PBEsol gives CdGa$_2$PbAs$_4$ in I-42m, No. 121 a compression modulus of 58 GPa.
OFR2 predicts that Mg2SnGe2O8 in C2/m has a hole effective mass m$_h$* harmonically averaged over directions of 2.839 m₀.
HSE12+SOC predicts that Ir$_7$Cu in Fm-3m, No. 225 has a calculated band-gap energy of 0.00 eV.
r²SCAN+SOC gives Al$_3$BAs$_3$Sb in P3m1, No. 156 (with the lattice vectors of Al$_3$BP$_3$Sb) a calculated band-gap energy of 0.00 eV.
r2SCAN predicts that Ca$_2$SnSe$_2$S in Imm2, No. 44 has a cell volume per atom of 25.8 Å3/atom.
optB88-vdW predicts that ordered GeSSe$_{0.5}$Te$_{0.5}$ in P3m1, No. 156 has a c$_{33}$ of 39.56 GPa, a c$_{44}$ of 7.61 GPa and a Poisson's ratio from the Hill-averaged bulk and shear moduli of 0.340.
PBEsol gives SnPbSi2O8 in P2/m (remark: doubtful) an orientationally averaged electronic relative permittivity ε$_r$,∞ of 4.955 and a zero-frequency electronic refractive index (directional average) of 2.226.
r2SCAN predicts that TaTiB$_4$ in P6/mmm, No. 191 (remark: doubtful: two programs disagree under PBEsol) has a ρ$_c$ (phonon-limited, 300 K) of 5.714 micro-ohm cm.
HSE06 gives CsCl-type YCd a N(E) within ~0.2 eV of E$_F$ of 0.677 states/eV per atom and a Fermi-surface average of v$_F$ of 5.474 10⁵ m/s.
r2SCAN gives Ca$_2$Pd$_3$Al in R-3m, No. 166 a N(E) within ~0.2 eV of E$_F$ of 0.396 states/eV per atom.
r2SCAN predicts that Ti$_5$Ag$_3$ in P-4m2, No. 115 has a formation energy of 0.08 eV atom⁻¹.
HSE12s gives GaGe$_5$ in P-6m2, No. 187 a N(E) within ~0.2 eV of E$_F$ of 0.436 states/eV per atom.
r2SCAN predicts that Ca$_2$FeO$_3$ in Immm, No. 71 (remark: doubtful; without LO-TO splitting) has a highest phonon wavenumber at q = 0 (without LO–TO splitting) of 655 1/cm.
r2SCAN predicts that Pb3O4 in Pbam (-0.75% biaxial strain in the (100) plane) has a total (electronic + ionic) dielectric constant of 22.3. As measured, unstrained Pb3O4 (P42/mbc) has a static permittivity of 17.8.
MACE-MPA-0 (machine-learned potential) gives PbGe3O8 in R-3 a formation energy of -1.43 eV atom⁻¹.
PET-OMAD-S+D3(BJ) (machine-learned potential) gives ZnO (uniaxial [1-100] strain of -0.5%) a strain energy of 0.101 meV/atom and a uniaxial stress σ (positive in tension) of -0.538 GPa.
AM05 predicts that Pt$_2$AuZn$_3$ in P4/mmm, No. 123 has a lowest ω$_{opt}$(Γ) (< 0 if imaginary) of 61.02 1/cm.
PBEsol predicts that TiSi$_3$C$_4$ in Amm2, No. 38 (-1% biaxial strain parallel to (001)) (remark: without LO-TO splitting) has a highest phonon wavenumber at q = 0 (without LO–TO splitting) of 816 1/cm.
r2SCAN predicts that GdYO$_2$F$_2$ in C2/m, No. 12 has a formation energy of -4.16 eV atom⁻¹.
PBEsol gives TiHfZr2 in P4/mmm (on the lattice of ScHfZr2) a mean nearest-neighbour distance of 3.148 Å and a mean Ti-site bond distance (CN = 12) of 3.150 Å.
rev-vdW-DF2 predicts that ordered Hf$_{0.5}$Ti$_{0.5}$S$_2$ in P-3m1, No. 164 (+1.2% biaxial strain parallel to (0001)) has a cell volume per atom of 21.0 Å3/atom.
HISS predicts that TiSn in P6$_3$/mmc, No. 194 has a calculated band-gap energy of 0.00 eV.
PBEsol predicts that OsSi4P4 in P1 has a cell volume per atom of 16.7 Å3/atom.
PBEsol gives Cd3S2Se in Immm a cell volume per atom of 20.5 Å3/atom.
r²SCAN+D3(BJ) gives ZnInAsSe in R3m, No. 160 (-1% biaxial strain parallel to (0001)) a calculated band-gap energy of 0.58 eV.
TASK gives Sr2CdBiSb in Cmc21 an electron band mass of 0.14 m₀.
PBEsol predicts that BaAlCu$_2$ in R3m, No. 160 has a lowest ω$_{opt}$(Γ) (< 0 if imaginary) of 52.66 1/cm.
PBEsol predicts that FrCsTiCl$_6$ in F-43m, No. 216 has a total (electronic + ionic) dielectric constant of 6.9.
r2SCAN predicts that SrIrCuZn in R3m, No. 160 (uniaxial [1-100] strain of -0.5%) has an average Poisson strain of 0.139 %.
r²SCAN-L gives BaPbBO3Br in P3 a cell volume per atom of 22.9 Å3/atom.
r2SCAN predicts that GaGe$_2$Sb in I-42d, No. 122 has a cell volume per atom of 26.0 Å3/atom.
r2SCAN predicts that ordered Nb$_{0.5}$Ta$_{0.5}$Mo$_2$ in Cmmm, No. 65 (remark: without LO-TO splitting) has a highest phonon wavenumber at q = 0 (without LO–TO splitting) of 275 1/cm.